DFT results

wurtzite AlN in P63mc, Sc on Al's site next to Zr on Al's site, charge 0, spin 1/2, about C1 symmetry, nucleus: Al with 4 N at 1.86 to 1.91 Å, 3.08 Å from the atom with the most spin by DD-PBE0 on HSE06 geometries (remark: the isotropic part lacks core polarization) → isotropic hyperfine parameter a for ²⁷Al -2.70 MHz, b(²⁷Al) = (A∥ − A_iso)/2 4.02 MHz
corundum (Al2O3), Ni_Al center, charge -1, spin 1, about C3 symmetry, nucleus: Al with 6 O at 1.89 to 1.94 Å, 2.62 Å from the atom with the most spin by DD-PBE0 on HSE06 geometries (remark: the isotropic part lacks core polarization) → isotropic hyperfine parameter a for ²⁷Al -1.39 MHz, b(²⁷Al) = (A∥ − A_iso)/2 1.00 MHz
hafnon (HfSiO4), nearest-neighbor Al_Si–Ti_Hf pair, charge +2, spin 3/2, about C1 symmetry, nucleus: Al with 4 O at 1.69 to 1.81 Å, part of the defect, 1.81 Å from the atom with the most spin by r2SCAN on HSE06 geometries (remark: the isotropic part lacks core polarization) → isotropic hyperfine parameter a for ²⁷Al -14.6 MHz, b(²⁷Al) = (A∥ − A_iso)/2 -0.37 MHz
MgO, nearest-neighbor Al_Mg–Ti_Mg pair, charge 0, spin 3/2, about C2v symmetry, nucleus: Al with 6 O at 1.91 to 1.99 Å, part of the defect, 3.0 Å from the atom with the most spin by PBEsol on HSE06 geometries (remark: not a gapped ground state in this method; the isotropic part lacks core polarization) → isotropic hyperfine parameter a for ²⁷Al 31.6 MHz, b(²⁷Al) = (A∥ − A_iso)/2 0.50 MHz